{"formula": "SiClN(C(CH3)(NCH3))(CH3) adsorbed on Ru/Si-terminated CsCl-type RuSi(110)", "xc": "rev-vdW-DF2", "intra-adsorbate Si–Cl bond length [Å]": 2.13}